{"formula": "SnCaSr₂Te₄", "sg": "P2/m, monoclinic", "case": "neutral strontium monovacancy (V_Sr) (site 2 of 2), 32-atom supercell", "xc": "DD-r²SCANH", "theoretical gap between the highest occupied and lowest unoccupied levels [eV]": 0.000}
{"formula": "cotunnite (PbCl₂)", "sg": "Pnma, orthorhombic", "case": "substitutional thallium impurity at the lead site (Tl_Pb), 1-in-8 replacement", "xc": "TASK", "total magnetic moment per cell [μB]": 1, "maximum local spin moment [μB]": 0.274}